formula; system; method; remark; ⟨d⟩ of the stretching bonds [angstrom]
β-Si3N4(0001) with 6.0 NH2 and 6.0 NH per nm²; band of the less bonded N-H stretch of hydrogen-bonded NH2 bonded to Hf and Si (one mode per cell) at the reacting site before the step N-HfCl2(NH2)* + NH3 → N-HfCl(NH2)2* + HCl (earlier: HfCl4 binds at N-H and loses Cl as HCl, then NH3 replaces the grafted group's Cl with NH2, releasing HCl), 1.5 nm² cell; DFT (PBEsol); -; 1.026
SiO₂ (amorphous, surface OH: 4.1 nm⁻²); "band of the Si-O stretch of OH bonded to Si (mixed with the bend of OH bonded to Si; motion of the slab's own bonds; the highest in wavenumber of 3 such; one mode per cell) at the reacting site before the step O-H* + O-SiMe2(NMe2)* → (O)2SiMe2* + HNMe2 (earlier: SiMe2(NMe2)2 binds at O-H and loses NMe2 as HNMe2), 1.5 nm² supercell"; DFT (PBEsol); one small patch, and a learned potential made the glass; 1.609
hydroxylated m-HfO₂(1̄11) surface (OH coverage: 2.3 nm⁻² terminal, 2.3 nm⁻² bridging); band of the symmetric C-H stretch of CH2 bonded to Al and C (one mode per cell) at the reacting site after the step O-H* + AlEt3 → O-AlEt2* + C2H6, 1.3 nm² supercell; DFT (PBEsol); the product may have lower forms; 1.108